amorphous In-Zn oxide (In:Zn = 2:1), O atom (bonded to 3 In and 1 Zn; 2.85 Å from the defect) at interstitial H (charge -1; as a hydroxyl; nearest metals Zn at 2.5 Å, In at 2.6 Å, In at 2.6 Å, Zn at 2.7 Å and In at 2.9 Å) / HSE06 on r2SCAN geometries (remark: such values missed their lab check; a learned potential made the glass; it may ionize in a larger cell; metals trap two of the electrons, and in HSE06 such forms are almost never as stable as charge +1; includes a lasting rearrangement of the glass) / NQCC C_Q for ¹⁷O -3.02 MHz
amorphous In-Zn oxide (In:Zn = 5:1), O atom (bonded to 3 In at 2.09 to 2.14 Å), defect-free, quenched sample 5 / LAK on r2SCAN geometries (remark: such values missed their lab check; a learned potential made the glass) / NQCC C_Q for ¹⁷O 4.34 MHz
non-crystalline Ga-Zn oxide of metal composition Ga:Zn = 5:1, O atom (bonded to 2 Ga and 1 Zn; 3.39 Å from the defect) at an O vacancy holding one H (charge +1; as H on metal; the missing O was bonded to 3 Ga and 1 Zn; nearest metals Ga at 1.7 Å, Ga at 2.1 Å, Ga at 2.3 Å, Zn at 2.8 Å and Ga at 3.5 Å) / r²SCAN (remark: such values missed their lab check; a learned potential made the glass) / NQCC C_Q for ¹⁷O 5.66 MHz / quadrupolar asymmetry parameter η_Q 0.49
amorphous In-Zn oxide (In:Zn = 1:3), O atom (bonded to 2 In and 2 Zn at 1.91 to 2.22 Å), defect-free, quenched sample 7 / LAK on r2SCAN geometries (remark: such values missed their lab check; a learned potential made the glass) / NQCC C_Q for ¹⁷O 3.71 MHz
non-crystalline Ga-Zn oxide of metal composition Ga:Zn = 1:1, O atom (bonded to 1 Ga and 2 Zn; 3.41 Å from the defect) at interstitial H (charge +1; as a hydroxyl; nearest metals Zn at 2.2 Å, Zn at 2.5 Å, Ga at 2.7 Å, Zn at 2.7 Å and Ga at 2.8 Å) / HSE06 on r2SCAN geometries (remark: such values missed their lab check; a learned potential made the glass; includes a lasting rearrangement of the glass) / NQCC C_Q for ¹⁷O 4.73 MHz
non-crystalline Ga-Zn oxide of metal composition Ga:Zn = 2:1, O atom (bonded to 2 Ga and 1 Zn; 2.82 Å from the defect) at an O vacancy holding one H (charge +1; as H on metal; the missing O was bonded to 3 Ga; nearest metals Ga at 1.6 Å, Ga at 2.7 Å, Ga at 3.2 Å, Ga at 3.4 Å and Zn at 3.4 Å) / HSE06 on r2SCAN geometries (remark: such values missed their lab check; a learned potential made the glass) / NQCC C_Q for ¹⁷O 5.11 MHz
non-crystalline Ga-Zn oxide of metal composition Ga:Zn = 1:5, O atom (bonded to 4 Zn; 3.38 Å from the defect) at interstitial H (charge +1; as a hydroxyl; nearest metals Zn at 2.4 Å, Zn at 2.4 Å, Zn at 2.5 Å, Zn at 2.6 Å and Zn at 2.8 Å) / HSE06 on r2SCAN geometries (remark: such values missed their lab check; a learned potential made the glass; includes a lasting rearrangement of the glass; the sign means little, as η is near 1) / NQCC C_Q for ¹⁷O -1.20 MHz
amorphous indium gallium zinc oxide with an atomic ratio of In:Ga:Zn = 10:1:1, O atom (bonded to 3 In; 3.72 Å from the defect) at an O vacancy holding one H (charge -1; as H on metal; the missing O was bonded to 4 In; nearest metals In at 2.0 Å, In at 2.0 Å, In at 2.5 Å, In at 2.5 Å and Zn at 3.4 Å) / r²SCAN (remark: such values missed their lab check; a learned potential made the glass; it may ionize in a larger cell; metals trap two of the electrons, and in HSE06 such forms are almost never as stable as charge +1) / NQCC C_Q for ¹⁷O 4.85 MHz / quadrupolar asymmetry parameter η_Q 0.49
amorphous indium gallium zinc oxide with an atomic ratio of In:Ga:Zn = 3:1:1, O atom (bonded to 4 In; 2.72 Å from the defect) at interstitial H (charge -1; as H on metal; nearest metals Ga at 1.8 Å, In at 1.9 Å, Zn at 3.0 Å, In at 3.4 Å and In at 3.4 Å) / LAK on r2SCAN geometries (remark: such values missed their lab check; a learned potential made the glass; usually not the lowest form at this charge) / NQCC C_Q for ¹⁷O 2.33 MHz
amorphous In-Ga-Zn oxide (In:Ga:Zn = 2:1:2), O atom (bonded to 1 In, 2 Ga and 1 Zn; 2.65 Å from the defect) at an O vacancy holding one H (charge +1; as H on metal; the missing O was bonded to 2 In and 1 Zn; nearest metals In at 2.1 Å, Zn at 2.5 Å, Zn at 2.6 Å, In at 2.7 Å and Zn at 3.2 Å) / LAK on r2SCAN geometries (remark: such values missed their lab check; a learned potential made the glass) / NQCC C_Q for ¹⁷O 1.97 MHz
non-crystalline In-Ga oxide of metal composition In:Ga = 1:5, O atom (bonded to 1 In and 2 Ga at 1.81 to 2.44 Å), defect-free, melt-quenched sample 5 / LAK on r2SCAN geometries (remark: such values missed their lab check; a learned potential made the glass) / NQCC C_Q for ¹⁷O 6.40 MHz
amorphous In-Ga-Zn oxide (In:Ga:Zn = 3:2:1), O atom (bonded to 2 In and 2 Ga; 2.55 Å from the defect) at interstitial H (charge -1; as a hydroxyl; nearest metals Zn at 2.4 Å, Zn at 2.6 Å, Ga at 2.7 Å, In at 2.7 Å and In at 3.0 Å) / LAK on r2SCAN geometries (remark: such values missed their lab check; a learned potential made the glass; metals trap two of the electrons, and in HSE06 such forms are almost never as stable as charge +1; includes a lasting rearrangement of the glass) / NQCC C_Q for ¹⁷O 3.37 MHz